Computed values

Crystal; System; Theory; Remark; Result
low-cristobalite SiO2(101) carrying 4.9 single silanol (≡Si–OH) sites per nm²; etch step (*O)3Si(CH3) + HCl(g) → (*O)2SiCl(CH3) + *OH (HCl breaking the Si-O back bond), A_cell = 1.63 nm²; r²SCAN+rVV10; so low a frequency is only rough; transition-state imaginary frequency ν‡ (lower limit) 131 1/cm
Si(100)-(2×1) slab fully H-capped at the dimers, one H per dimer atom; "etch step (*Si)2Si(OH)2 + H2O(g) + H2O(g) → (*Si)Si(OH)3 + *SiH + H2O(g) (H2O breaking the Si-Si back bond, with a second H2O as the proton's relay; once the site has reacted with 1 H2O), 1.18 nm² slab cell"; r²SCAN+rVV10; -; ν_imag of the transition state (lower bound) 101 1/cm